[rev-vdW-DF2] elementary step Al(CH3CH(CH2)CH3)2* + RhCl(CO)2* → Al(CH3CH(CH2)CH3)2Cl* + Rh(CO)2* on RhAl(110) with mixed Al/Rh termination: length of the breaking Rh-Cl bond in the transition state = 3.75 angstrom, Al-Cl separation at the saddle point for the nascent bond = 3.83 angstrom, ν‡ (magnitude of the imaginary frequency, fixed slab) = 77 cm-1, total net Bader charge of the adsorbed species in the TS geometry = -0.75 e, change in forward activation energy on including zero-point energy = -0.02 eV
[transition-state theory on PBEsol] a single Cu adatom at an A step (with a square microfacet) of Ru(0001) (remark: the same calculation in r2SCAN+rVV10 missed its lab check on barriers): step-down hop rate per path at 25 °C = 64000 s⁻¹, step-down hop rate per path at 100 °C = 2e+06 s⁻¹, step-down hop rate per path at 250 °C = 1e+08 s⁻¹, step-down hop rate per path at 400 °C = 9.1e+08 s⁻¹
[r2SCAN] Ta [Im-3m], free-standing 0.5 nm thick (100) film, 3 atomic layers, 300 K, current along [001], by projection on atomic spheres: relative contribution of atomic layer 1 from the top to the ballistic conductance = 36.9 %, relative contribution of atomic layer 2 from the top to the ballistic conductance = 26.1 %
[HSE06] cristobalite-like GeSe2 [I-42d], Zn interstitial (remark: this charge state isn't settled): shortest Zn–Se bond length, q = +2 = 2.50 angstrom, shortest Zn–Se bond length, q = 0 = 2.45 angstrom